Simulation summary

| crystal | system | method | remark | out-of-plane polar cation-anion offset in cation plane 2 [Å] | out-of-plane polar cation-anion offset in cation plane 3 [Å] | out-of-plane polar cation-anion offset in cation plane 4 [Å] | out-of-plane polar cation-anion offset in cation plane 5 [Å] | out-of-plane polar cation-anion offset in cation plane 6 [Å] | out-of-plane polar cation-anion offset in cation plane 7 [Å] |
|---|---|---|---|---|---|---|---|---|---|
| MFM capacitor at V = 0 (film: Pca21 Hf0.5Zr0.5O2 (001), both electrodes: W (110)) | 8 cation planes thick, ordered alloy, bcc W strained to fit the film, abrupt single-domain model, polarization counted from cubic fluorite, with Mo in place of the metal of the electrode's first plane at its top interface, polarized away from the top interface, planes counted from the interface that the polarization points away from | r2SCAN+rVV10 | not checked against measurements | 0.29 | 0.30 | 0.31 | 0.31 | 0.31 | 0.31 |
| a shorted capacitor of polar (Pca21) Hf0.5Zr0.5O2 (001) between Ti-ended TiN(111) electrodes | 8 cation planes thick, ordered alloy, rock-salt TiN strained to fit the film, abrupt single-domain model, polarization counted from cubic fluorite, with W in place of the metal of the electrode's first plane at its top interface, polarized away from the top interface, planes counted from the interface that the polarization points away from | r2SCAN+rVV10 | not checked against measurements; the film became distorted at an interface | 0.24 | 0.24 | 0.25 | 0.24 | 0.24 | 0.16 |